Simulation summary

Q: What does DFT (r2SCAN) give for BaInO₈Rh₃Sr [R3m, No. 160] (remark: doubtful: the cell and its end members may not have kept one structure)?
A: The Sr₂InRh₃O₈–Ba₂InRh₃O₈ mixing energy (R3m endmembers as reference) is 10.62 meV per atom.